{"compound": "CdZnS2", "space_group": "Pmc21", "method": "DFT-r2SCAN", "average on-site force constant of Cd [N/m]": 100, "average on-site force constant of Zn [N/m]": 103, "average on-site force constant of S [N/m]": 138}
{"compound": "Ag2HgGeSe3S", "space_group": "Cm", "method": "r2SCAN+rVV10", "rate of change of the top mode's frequency with pressure [cm-1/GPa]": 10.4, "Gruneisen parameter of the highest phonon mode": 1.23, "minimum of −∂ln ω_i/∂ln V over modes with ω_i ≥ 50 cm-1": -0.6, "incompressibility [GPa]": 43}
{"compound": "C2H12F6N2O6P2U2", "space_group": "P-1", "method": "r2SCAN+rVV10 and HSE06", "high-frequency relative permittivity": 2.67, "ionic part of the relative permittivity": 5.99, "refractive index n": 1.64, "linear birefringence": 0.077, "reflectance in the transparent region below the gap": 0.058, "α_e [Å³ per formula unit]": 26.8}
{"compound": "ordered Sr0.75Ca0.25S", "space_group": "Cmmm", "method": "r2SCAN+rVV10 and r2SCAN", "Fröhlich polaron coupling constant for holes": 2.27, "polaronic binding energy of a hole [meV]": 88, "hole-polaron mass m_pol [mₑ]": 1.4, "mean longitudinal optical phonon energy [meV]": 38}